clean GaAs(110) surface, surface As atom (bonded to 3 Ga, and to Si of the adsorbate; 0.4 Å below the adsorbate-free surface's top heavy atom) beside reacted SiHCl3 (split into Cl2HSi (on As) and Cl (on Ga)), coverage 0.74 × 10¹⁴ cm⁻²
functional: PBEsol ΔSCF on r2SCAN+rVV10 geometries
remark: its lab check passed, but had no case like this; other products may be lower
As 3d5/2 CLS relative to the substrate component: 0.46 eV